DFT results

| Compound | Space group | Functional | Result |
|---|---|---|---|
| LiZrCu4 | F-43m, No. 216 | HSE | calculated E_gap 0.00 eV |
| K2Na2SSe | P4mm, No. 99 | LDA | calculated width of the largest electronic gap close to EF 1.964 eV; calculated gap between the highest occupied and lowest unoccupied levels 1.964 eV |